1. transition-state structure for C diffusing into RuAl(110) (Al/Ru termination), 1.3 C atoms per nm², between the lowest-energy surface and subsurface (depth ≤ 2.15 Å) sites: rev-vdW-DF2 lower of the two C vibrational frequencies perpendicular to the path (host atoms fixed) 532 cm⁻¹, wavenumber ν̃ of the higher of two localised C modes across the path in a static lattice 759 cm⁻¹